With r²SCAN ΔSCF, we obtain for a nitrogen–nitrogen defect pair (Nᵢ–Nᵢ) in baddeleyite-type HfO₂ (charge +2, on the O site with 3 Hf at 2.04 to 2.14 Å, atom: Hf with 7 O at 2.00 to 2.24 Å and 2 N at 2.74 to 2.82 Å, 2.7 Å from the defect) (remark: such values missed their lab check, which had only other elements; the frozen core may make Hf's shifts 10 to 20% too large) a core-level Hf 4f binding-energy shift (relative to the perfect crystal) of 0.66 eV, an initial-state part of the Hf 4f shift (relative to the perfect crystal) of 0.68 eV and a final-state (screening) part of the Hf 4f shift (relative to the perfect crystal) of -0.02 eV.

With LAK ΔSCF on r²SCAN geometries, we obtain for a Hf atom (bonded to 7 O at 2.04 to 2.35 Å; 2.8 Å from the defect's centre; 3.5 Å into the amorphous HfO2 from the electrode's outer plane) at H on O's site (2.6 Å into the amorphous HfO2 from the electrode's outer plane) in a stack of amorphous HfO₂ layer between (001)-oriented TiN electrodes with an additional 5.2 oxygen atoms per square nanometre (remark: atoms' shifts narrowly missed their lab check; one small model of the interface; the stack has a lower, rebuilt form; atoms move off their sites; a final state screened by an electron from the metal, up to 1 eV under the poorly screened one; the shift's zero is unsure by a few tenths of an eV; the frozen core made Hf's shifts 21% too large in test molecules) a core-level Hf 4f binding-energy shift (relative to the mean line 3 to 5.5 Å from the metal in the amorphous HfO2 without the defect) of 0.51 eV.